Calculated properties

pair of neutral Na and Se atoms in vacuum, lowest-lying state found, central collision (b = 0), energy in the centre-of-mass frame by scalar-relativistic MP2 (remark: not checked against measurements) -> internuclear separation at closest approach for E = 1000 eV 0.454 Å, internuclear separation at closest approach for E = 3000 eV 0.2992 Å
an isolated pair of neutral Ga and Ru atoms, lowest electronic state found, head-on collision, by centre-of-mass energy by scalar-relativistic ωB97M-V (remark: not checked against measurements) -> internuclear separation at closest approach for E = 1 eV 1.792 Å, internuclear separation at closest approach for E = 3 eV 1.705 Å, internuclear separation at closest approach for E = 10 eV 1.545 Å, internuclear separation at closest approach for E = 30 eV 1.339 Å, internuclear separation at closest approach for E = 100 eV 1.079 Å, internuclear separation at closest approach for E = 300 eV 0.841 Å
an isolated pair of neutral Nb and Sn atoms, lowest electronic state found, head-on collision, by centre-of-mass energy by scalar-relativistic Hartree-Fock (remark: not checked against measurements) -> internuclear separation at closest approach for E = 1 eV 2.282 Å, internuclear separation at closest approach for E = 3 eV 2.104 Å, internuclear separation at closest approach for E = 10 eV 1.831 Å, internuclear separation at closest approach for E = 30 eV 1.544 Å, internuclear separation at closest approach for E = 100 eV 1.225 Å, internuclear separation at closest approach for E = 300 eV 0.948 Å
an isolated pair of neutral C and Cs atoms, lowest electronic state found, head-on collision, by centre-of-mass energy by scalar-relativistic PBE0 (remark: not checked against measurements) -> internuclear separation at closest approach for E = 1 eV 1.790 Å, internuclear separation at closest approach for E = 3 eV 1.641 Å, internuclear separation at closest approach for E = 10 eV 1.415 Å, internuclear separation at closest approach for E = 30 eV 1.185 Å, internuclear separation at closest approach for E = 100 eV 0.914 Å, internuclear separation at closest approach for E = 300 eV 0.661 Å
pair of neutral Ar and Ca atoms in vacuum, lowest-lying state found, central collision (b = 0), energy in the centre-of-mass frame by scalar-relativistic LDA (remark: not checked against measurements) -> internuclear separation at closest approach for E = 1000 eV 0.4659 Å, internuclear separation at closest approach for E = 3000 eV 0.3025 Å
an isolated pair of neutral He and Tl atoms, lowest electronic state found, head-on collision, by centre-of-mass energy by scalar-relativistic LDA (remark: not checked against measurements; lacks spin-orbit coupling, which matters here) -> internuclear separation at closest approach for E = 1 eV 1.815 Å, internuclear separation at closest approach for E = 3 eV 1.541 Å, internuclear separation at closest approach for E = 10 eV 1.234 Å, internuclear separation at closest approach for E = 30 eV 0.968 Å, internuclear separation at closest approach for E = 100 eV 0.697 Å
pair of neutral S and Y atoms in vacuum, lowest-lying state found, central collision (b = 0), energy in the centre-of-mass frame by scalar-relativistic CCSD(T) (remark: not checked against measurements) -> internuclear separation at closest approach for E = 1000 eV 0.531 Å, internuclear separation at closest approach for E = 3000 eV 0.3574 Å
an isolated pair of neutral Ru and Sb atoms, lowest electronic state found, head-on collision, by centre-of-mass energy by scalar-relativistic ωB97M-V (remark: not checked against measurements) -> internuclear separation at closest approach for E = 1 eV 1.948 Å, internuclear separation at closest approach for E = 3 eV 1.865 Å, internuclear separation at closest approach for E = 10 eV 1.699 Å, internuclear separation at closest approach for E = 30 eV 1.489 Å, internuclear separation at closest approach for E = 100 eV 1.219 Å, internuclear separation at closest approach for E = 300 eV 0.961 Å
pair of neutral Y and Au atoms in vacuum, lowest-lying state found, central collision (b = 0), energy in the centre-of-mass frame by scalar-relativistic ωB97M-V (remark: not checked against measurements) -> internuclear separation at closest approach for E = 1000 eV 0.722 Å, internuclear separation at closest approach for E = 3000 eV 0.527 Å
pair of neutral Zr and Cd atoms in vacuum, lowest-lying state found, central collision (b = 0), energy in the centre-of-mass frame by scalar-relativistic PBE0 (remark: not checked against measurements) -> internuclear separation at closest approach for E = 1 eV 2.284 Å, internuclear separation at closest approach for E = 3 eV 2.080 Å, internuclear separation at closest approach for E = 10 eV 1.785 Å, internuclear separation at closest approach for E = 30 eV 1.489 Å, internuclear separation at closest approach for E = 100 eV 1.178 Å, internuclear separation at closest approach for E = 300 eV 0.927 Å
an isolated pair of neutral Cl and Re atoms, lowest electronic state found, head-on collision, by centre-of-mass energy by scalar-relativistic MP2 (remark: not checked against measurements; lacks spin-orbit coupling, which matters here) -> internuclear separation at closest approach for E = 1 eV 1.720 Å, internuclear separation at closest approach for E = 3 eV 1.657 Å, internuclear separation at closest approach for E = 10 eV 1.516 Å, internuclear separation at closest approach for E = 30 eV 1.309 Å, internuclear separation at closest approach for E = 100 eV 1.057 Å
pair of neutral Rh and Ta atoms in vacuum, lowest-lying state found, central collision (b = 0), energy in the centre-of-mass frame by scalar-relativistic LDA (remark: not checked against measurements; lacks spin-orbit coupling, which matters here) -> internuclear separation at closest approach for E = 1 eV 1.613 Å, internuclear separation at closest approach for E = 3 eV 1.577 Å, internuclear separation at closest approach for E = 10 eV 1.491 Å, internuclear separation at closest approach for E = 30 eV 1.353 Å, internuclear separation at closest approach for E = 100 eV 1.146 Å
an isolated pair of neutral Ti and Br atoms, lowest electronic state found, head-on collision, by centre-of-mass energy by scalar-relativistic LDA (remark: not checked against measurements) -> internuclear separation at closest approach for E = 1 eV 1.701 Å, internuclear separation at closest approach for E = 3 eV 1.642 Å, internuclear separation at closest approach for E = 10 eV 1.504 Å, internuclear separation at closest approach for E = 30 eV 1.304 Å, internuclear separation at closest approach for E = 100 eV 1.035 Å, internuclear separation at closest approach for E = 300 eV 0.790 Å
pair of neutral Ti and Ni atoms in vacuum, lowest-lying state found, central collision (b = 0), energy in the centre-of-mass frame by scalar-relativistic CCSD(T) (remark: not checked against measurements) -> internuclear separation at closest approach for E = 1 eV 1.549 Å, internuclear separation at closest approach for E = 3 eV 1.469 Å, internuclear separation at closest approach for E = 10 eV 1.307 Å, internuclear separation at closest approach for E = 30 eV 1.130 Å, internuclear separation at closest approach for E = 100 eV 0.906 Å, internuclear separation at closest approach for E = 300 eV 0.699 Å
an isolated pair of neutral F and Cl atoms, lowest electronic state found, head-on collision, by centre-of-mass energy by scalar-relativistic MP2 (remark: not checked against measurements) -> internuclear separation at closest approach for E = 1000 eV 0.3509 Å, internuclear separation at closest approach for E = 3000 eV 0.2154 Å
pair of neutral Pd and W atoms in vacuum, lowest-lying state found, central collision (b = 0), energy in the centre-of-mass frame by scalar-relativistic CCSD(T) (remark: not checked against measurements) -> internuclear separation at closest approach for E = 300 eV 0.952 Å, internuclear separation at closest approach for E = 1000 eV 0.725 Å, internuclear separation at closest approach for E = 3000 eV 0.534 Å
pair of neutral Xe and Au atoms in vacuum, lowest-lying state found, central collision (b = 0), energy in the centre-of-mass frame by scalar-relativistic MP2 (remark: not checked against measurements; less sure, as one determinant describes the pair poorly) -> internuclear separation at closest approach for E = 1000 eV 0.779 Å
pair of neutral C and Ba atoms in vacuum, lowest-lying state found, central collision (b = 0), energy in the centre-of-mass frame by scalar-relativistic r2SCAN (remark: not checked against measurements) -> internuclear separation at closest approach for E = 1000 eV 0.4398 Å, internuclear separation at closest approach for E = 3000 eV 0.2794 Å
pair of neutral Al and Hg atoms in vacuum, lowest-lying state found, central collision (b = 0), energy in the centre-of-mass frame by scalar-relativistic r2SCAN (remark: not checked against measurements) -> internuclear separation at closest approach for E = 1 eV 2.064 Å, internuclear separation at closest approach for E = 3 eV 1.876 Å, internuclear separation at closest approach for E = 10 eV 1.609 Å, internuclear separation at closest approach for E = 30 eV 1.343 Å, internuclear separation at closest approach for E = 100 eV 1.059 Å, internuclear separation at closest approach for E = 300 eV 0.814 Å
an isolated pair of neutral Ne and In atoms, lowest electronic state found, head-on collision, by centre-of-mass energy by scalar-relativistic MP2 (remark: not checked against measurements) -> internuclear separation at closest approach for E = 1 eV 2.102 Å, internuclear separation at closest approach for E = 3 eV 1.792 Å, internuclear separation at closest approach for E = 10 eV 1.487 Å, internuclear separation at closest approach for E = 30 eV 1.237 Å, internuclear separation at closest approach for E = 100 eV 0.972 Å, internuclear separation at closest approach for E = 300 eV 0.720 Å
an isolated pair of neutral Al and Xe atoms, lowest electronic state found, head-on collision, by centre-of-mass energy by scalar-relativistic Hartree-Fock (remark: not checked against measurements) -> internuclear separation at closest approach for E = 1000 eV 0.555 Å, internuclear separation at closest approach for E = 3000 eV 0.3704 Å
an isolated pair of neutral Cl and Te atoms, lowest electronic state found, head-on collision, by centre-of-mass energy by scalar-relativistic Hartree-Fock (remark: not checked against measurements) -> internuclear separation at closest approach for E = 1000 eV 0.591 Å, internuclear separation at closest approach for E = 3000 eV 0.397 Å
an isolated pair of neutral V and Pd atoms, lowest electronic state found, head-on collision, by centre-of-mass energy by scalar-relativistic Hartree-Fock (remark: not checked against measurements) -> internuclear separation at closest approach for E = 3000 eV 0.4145 Å
an isolated pair of neutral Zr and Tl atoms, lowest electronic state found, head-on collision, by centre-of-mass energy by scalar-relativistic CCSD(T) (remark: not checked against measurements; lacks spin-orbit coupling, which matters here) -> internuclear separation at closest approach for E = 10 eV 1.846 Å, internuclear separation at closest approach for E = 30 eV 1.566 Å, internuclear separation at closest approach for E = 100 eV 1.248 Å
pair of neutral Cl and Sr atoms in vacuum, lowest-lying state found, central collision (b = 0), energy in the centre-of-mass frame by scalar-relativistic MP2 (remark: not checked against measurements) -> internuclear separation at closest approach for E = 1000 eV 0.537 Å, internuclear separation at closest approach for E = 3000 eV 0.3623 Å
pair of neutral Ga and Os atoms in vacuum, lowest-lying state found, central collision (b = 0), energy in the centre-of-mass frame by scalar-relativistic r2SCAN (remark: not checked against measurements; lacks spin-orbit coupling, which matters here) -> internuclear separation at closest approach for E = 1 eV 1.827 Å, internuclear separation at closest approach for E = 3 eV 1.745 Å, internuclear separation at closest approach for E = 10 eV 1.584 Å, internuclear separation at closest approach for E = 30 eV 1.378 Å, internuclear separation at closest approach for E = 100 eV 1.116 Å
pair of neutral As and Bi atoms in vacuum, lowest-lying state found, central collision (b = 0), energy in the centre-of-mass frame by scalar-relativistic Hartree-Fock (remark: not checked against measurements) -> internuclear separation at closest approach for E = 300 eV 0.954 Å, internuclear separation at closest approach for E = 1000 eV 0.706 Å, internuclear separation at closest approach for E = 3000 eV 0.514 Å
pair of neutral Hf and Ta atoms in vacuum, lowest-lying state found, central collision (b = 0), energy in the centre-of-mass frame by scalar-relativistic Hartree-Fock (remark: not checked against measurements; lacks spin-orbit coupling, which matters here) -> internuclear separation at closest approach for E = 1 eV 2.175 Å, internuclear separation at closest approach for E = 3 eV 1.940 Å, internuclear separation at closest approach for E = 10 eV 1.696 Å, internuclear separation at closest approach for E = 30 eV 1.464 Å, internuclear separation at closest approach for E = 100 eV 1.201 Å
an isolated pair of neutral P and S atoms, lowest electronic state found, head-on collision, by centre-of-mass energy by scalar-relativistic ωB97M-V (remark: not checked against measurements) -> internuclear separation at closest approach for E = 1000 eV 0.4232 Å, internuclear separation at closest approach for E = 3000 eV 0.2573 Å
an isolated pair of neutral Mo and Tl atoms, lowest electronic state found, head-on collision, by centre-of-mass energy by scalar-relativistic r2SCAN (remark: not checked against measurements; lacks spin-orbit coupling, which matters here) -> internuclear separation at closest approach for E = 1 eV 2.229 Å, internuclear separation at closest approach for E = 3 eV 2.072 Å, internuclear separation at closest approach for E = 10 eV 1.823 Å, internuclear separation at closest approach for E = 30 eV 1.557 Å, internuclear separation at closest approach for E = 100 eV 1.250 Å
pair of neutral F and Ga atoms in vacuum, lowest-lying state found, central collision (b = 0), energy in the centre-of-mass frame by scalar-relativistic ωB97M-V (remark: not checked against measurements) -> internuclear separation at closest approach for E = 1000 eV 0.408 Å, internuclear separation at closest approach for E = 3000 eV 0.2652 Å
an isolated pair of neutral K and Sc atoms, lowest electronic state found, head-on collision, by centre-of-mass energy by scalar-relativistic CCSD(T) (remark: not checked against measurements) -> internuclear separation at closest approach for E = 1000 eV 0.477 Å, internuclear separation at closest approach for E = 3000 eV 0.3119 Å